Formula	System	Method	Remark	Result
In vacancy with added H near the amorphous Al2O3/amorphous In3GaZn2O8 interface	within non-crystalline In3GaZn2O8, 2.3 Å from interface no. 1	TASK	one site in one model; one charge is only metastable; the glass itself may hold the carrier; the defect moves or rebonds away from this site; includes a wider rearrangement of the stack; the same calculation in HSE06 missed its lab check	Fermi level above the amorphous In3GaZn2O8 VBM at which charge states -1 and -2 have equal formation energy -0.05 eV
defect complex of Al_In and H near the interface of amorphous HfO2 on amorphous In3GaZn2O8	within non-crystalline In3GaZn2O8, 1.5 Å from interface no. 1	TASK	one site in one model; one charge is only metastable; the passivant doesn't stay bonded at the defect; its depth differs with its charge; the same calculation in HSE06 missed its lab check	Fermi level above the amorphous In3GaZn2O8 VBM at which charge states +1 and 0 have equal formation energy 4.99 eV